Computed values

## Sc8PdAu2 [C2/m]
DFT-r2SCAN results
stiffness matrix element C44: 53.3 GPa
stiffness matrix element C55: 23.6 GPa
stiffness matrix element C66: 49.3 GPa
stiffness matrix element C15: -6.8 GPa
stiffness matrix element C25: 0.8 GPa
stiffness matrix element C35: -5.3 GPa

## ZnBeTe2 [Cm]
r2SCAN+rVV10 results
stiffness matrix element C11: 104 GPa
stiffness matrix element C12: 28.2 GPa
stiffness matrix element C13: 37.6 GPa
stiffness matrix element C22: 100 GPa
stiffness matrix element C23: 35.6 GPa
stiffness matrix element C33: 96.8 GPa